With r²SCAN molecular dynamics, we obtain for the recoil ejection of MoN from the surface of initially bare Mo(110), then modified (added N: 3.6 per nm²) (kick along the outward normal to the group MoN as a whole with ligands that it shared with its neighbours, which has 10 Mo-Mo and 2 N-Mo bonds to the surface and whose Mo lies 1.08 Å below the highest atom, 0.84 nm² cell at 0 K, one trajectory after a recoil of 10.93 eV) a ΔE_pot at 134.97 fs of 8.63 eV, a ΔE_pot at 199.18 fs of 8.51 eV and a ΔE_pot at 232.86 fs of 9.02 eV.

Calculations on a surface Hf atom (bonded to 4 F and 4 O; 2.2 Å below the adsorbate-free surface's top heavy atom) beside intact adsorbed SiH3(NiPr2) on fluorinated monoclinic HfO2(-111) with a surface F density of 18.3 × 10¹⁴ cm⁻² (0.76 nm⁻² coverage) with r²SCAN on r²SCAN+rVV10 geometries (remark: the surface is metastable, as it has a lower form; a bond of the surface opens) yield a Bader charge on Hf in the ground state of 2.73 e.

With PBEsol, we obtain for ferroelectric orthorhombic HfO2 (space group Pca21) with 3.12% of the anion sites occupied by Se (zero stress, Hf32O62Se2 supercell, single domain, axis 1 ∥ long axis, axis 3 ∥ P (fluorite reference)) (remark: not checked against measurements) a piezoelectric modulus e33 of -1.49 C m⁻², a piezoelectric modulus e31 of -1.22 C m⁻², a piezoelectric modulus e32 of -1.75 C m⁻², a piezoelectric modulus e15 of -0.20 C m⁻² and a piezoelectric modulus e24 of 0.65 C m⁻².

Calculations on interstitial Be diffusion in niobium in Im-3m with optB86b-vdW on r²SCAN geometries (remark: the same calculation in r2SCAN missed its lab check) yield a height of the highest saddle point above the substitutional configuration of the diffusing atom of 1.77 eV.

Calculations on Bi diffusion via vacancies in rhodium aluminide in Pm-3m (Al-site species + V_Al pair, chemical-potential range cut off by elemental precipitation or spontaneous vacancies, stability against other compounds not imposed) with RPBE on r²SCAN geometries (remark: the same calculation in r2SCAN missed its lab check; an upper bound; diffusion in real samples may be far faster) yield a diffusion activation energy at the equilibrium vacancy concentration under Rh-rich conditions of 1.26 eV and a diffusion activation energy at the equilibrium vacancy concentration under Al-rich conditions of 2.84 eV.

With PBEsol ΔSCF on r²SCAN+rVV10 geometries, we obtain for a C atom (in C13H17HfO; bonded to 3 H and O) of reacted Hf(MeCp)2Me(OMe) (split into C13H17HfO (on O) and CH3 (on Cu)) on clean (111)-oriented Cu2O surface (0.81 nm⁻² coverage) (remark: its lab check passed, but had no case like this; another termination may be more stable; the surface is metastable, as it has a lower form; includes a rearrangement of the slab; other products may be lower) a binding energy Eb of the carbon 1s level with respect to the vacuum level of the surface without adsorbates (calibrated to one measured line) of 291.30 eV.

Calculations on an N atom (bonded to 2 C and Zr) of intact adsorbed ZrCp(NMe2)3 on clean amorphous InGaZnO4 surface (0.86 nm⁻² coverage) with PBEsol ΔSCF on r²SCAN+rVV10 geometries (remark: not checked against measurements; one small patch, and a learned potential made the glass; at best metastable, as a reacted form is lower) yield a N 1s CLS relative to gas-phase ZrCp(NMe2)3 reference (N bonded to 2 C and Zr, mean over 3 atoms) of 0.47 eV.

Calculations on the dissociation of BH2N(C(CH3)(NCH3))(CH3)* into Me-amd* and BH2* on Ru(10-11) (Me-amd: N,N'-dimethylacetamidinate) with harmonic transition-state theory on RPBE//rev-vdW-DF2 yield a log10 of the reaction probability per incident gas molecule at 300 °C of -1.2.

Calculations on a Zn atom (bonded to 6 O; 3.86 Å from the defect) at an O vacancy (charge 0; the missing O was bonded to 3 In; nearest metals In at 1.9 Å, In at 1.9 Å, In at 2.3 Å, Zn at 3.5 Å and Zn at 3.5 Å) in amorphous multicomponent oxide with In, Ga and Zn cations in a mole ratio of 3:1:2 with HSE06 on r²SCAN geometries (remark: such values missed their lab check; a learned potential made the glass) yield a C_Q (e²qQ/h) of ⁶⁷Zn of 14.9 MHz.

Calculations on phosphorus interstitial in the subsurface region of Al3Ti(110) (Al-terminated) (areal phosphorus concentration 1.4 nm⁻², lowest-energy configuration with the atom 2.15–5 Å below the surface) with r²SCAN+rVV10 on rescaled rev-vdW-DF2 geometries (remark: the same calculation in rev-vdW-DF2 missed its lab check on pure metals; metastable, as a structure with a displaced host atom lies over 1 eV lower) yield an E_abs = E(host + P) − E(host) − [E(PH3, gas) − 3/2 E(H2, gas)] of 1.12 eV and an energy referenced to phosphorus adsorbed on the surface of 2.04 eV.

Calculations on the Ca_{Y}-Hf_{Y} associate in C-type yttrium oxide (charge -1, spin 1/2, on the Y site with 6 O at a mean 2.28 Å and the Y site with 6 O at a mean 2.28 Å, about C1 symmetry, nucleus: O with 4 Y at 2.21 to 2.28 Å, 4.16 Å from the atom with the most spin) with r²SCAN on HSE06 geometries yield an e²qQ/h for ¹⁷O of -0.91 MHz and a net unpaired spin inside the atomic Voronoi polyhedron of 0.061 electrons.

Calculations on ClF3 on the bare InP(110) surface (adsorbed as the whole molecule, 0.68 per square nanometre) with HSE06-D3//r²SCAN+rVV10 (remark: the same calculation in r2SCAN+rVV10 missed its lab check; at best metastable, as a reacted form is lower in r2SCAN+rVV10) yield an adsorption energy E_ads (negative = exothermic) of -0.91 eV.

With RPBE-D3//r²SCAN+rVV10, we obtain for Sn(NMe2)4 adsorbed on Ge(100)-(2×1), with one OH and one H on each dimer, and every OH on the same side of the row (adsorbed as the whole molecule, 0.78 per square nanometre) (remark: not checked against measurements; at best metastable, as a reacted form is lower in r2SCAN+rVV10) an adsorption energy E_ads (negative = exothermic) of -0.90 eV.

With LAK on r²SCAN geometries, we obtain for an O atom (bonded to 1 In and 3 Zn at 1.96 to 2.12 Å) (the lower in coupling of 2 such) in amorphous oxide of In and Zn in the atomic ratio 2:1 (quenched structure 7, no defects) (remark: such values missed their lab check; a learned potential made the glass) a ¹⁷O quadrupole coupling C_Q (eQV_zz/h) of -3.08 MHz.

Calculations on an O atom (bonded to 2 In and 1 Zn; to 2 In and 2 Zn without the defect; 2.73 Å from the defect) at an O vacancy holding one H (charge +1; as H on metal; the missing O was bonded to 3 In and 1 Zn; nearest metals Zn at 2.0 Å, In at 2.3 Å, In at 2.4 Å, In at 2.8 Å and In at 2.8 Å) in amorphous In-Ga-Zn oxide (In:Ga:Zn = 5:1:6) with HSE06 on r²SCAN geometries (remark: such values missed their lab check; a learned potential made the glass) yield a ¹⁷O quadrupole coupling C_Q (eQV_zz/h) of 5.22 MHz.

Calculations on the Cl_{C}-Vac_{Si} associate in 4H-silicon carbide (hk configuration, C(h) and Si(k) sites, total magnetic moment 1 μ_B for q = 0 and 0 μ_B for q = -1) with HISS yield a generalised configuration coordinate offset ΔQ between the 0 and -1 charge states of 0.84 amu^½ Å and a largest atom displacement on changing charge state, 0/-1 of 0.08 Å.